r2SCAN gives the Sc-Rh-Sn compound Sc$_4$Rh$_7$Sn$_6$ (Im$\bar{3}$m) a real permittivity ε′ at 633 nm of 3.3 and an ε″(633 nm) of 25.

r2SCAN+rVV10 gives the Ba-Zn-Bi compound Ba$_2$ZnBi$_6$ (C2/m) a real permittivity ε′ at 633 nm of -10 and an ε″(633 nm) of 21.

r2SCAN predicts that the Ca-Pd-Sn compound Ca$_2$Pd$_3$Sn$_4$ (Cmce) has a real permittivity ε′ at 633 nm of -8.7 and an ε″(633 nm) of 14.

r2SCAN gives the Rh-Ir-Al compound RhIr$_3$Al$_4$ (I4/mmm) a real permittivity ε′ at 633 nm of 1.2 and an ε″(633 nm) of 15.